First-principles data

With DFT (r2SCAN), we obtain for LaNi3Zn2 (P6/mmm) an elastic tensor component C11 of 192 GPa, an elastic tensor component C12 of 78.8 GPa, an elastic tensor component C13 of 83.0 GPa, an elastic tensor component C33 of 227 GPa and an elastic tensor component C44 of 54.0 GPa. Calculations on LaO6Pb2Sb (R-3) with DFT (r2SCAN) yield a computed spin-orbit-corrected direct band-gap energy of 3.11 eV. With DFT (r2SCAN), we obtain for Ga2LaMgRh2 (P-3m1) a computed band gap of 0.00 eV. With r2SCAN+U+rVV10, we obtain for AsCl6CuRb (C2) a rubidium electric field gradient (Vzz) of -2.52 ×10²¹ V/m², a Rb-site field-gradient asymmetry parameter of 0.04, a magnitude of CQ(Rb) of 8.13 MHz, a highest Rb NQR frequency of 4.07 MHz, a copper electric field gradient (Vzz) of 17.2 ×10²¹ V/m² and a Cu-site field-gradient asymmetry parameter of 0.30. Calculations on C9H16BF4FeN5O3 (Cc) with r2SCAN+rVV10 yield an iron electric field gradient (Vzz) of -1.24 ×10²¹ V/m², a Fe-site field-gradient asymmetry parameter of 0.66, a boron electric field gradient (Vzz) of -0.076 ×10²¹ V/m², a B-site field-gradient asymmetry parameter of 0.98, a magnitude of CQ(B) of 0.074 MHz and a highest B NQR frequency of 0.043 MHz. With DFT (r2SCAN), we obtain for Co4Mn2Zn3 (P-3m1) a Mn magnetic moment of 3.20 Bohr magnetons. Calculations on IrPtTi6 (Pm-3) with DFT (r2SCAN) yield a mean Ti spin magnetic moment including the spin polarization it induces of 0.47 Bohr magnetons. Calculations on C6H18Cl4N2Pd (P-1) with r2SCAN+rVV10 yield an electron effective mass me* at 7° to [1−10] of 1.1 m_0, an electron effective mass me* at 15° to [110] of 2.6 m_0 and a me* at 2° from the ab-plane normal of 22 m_0.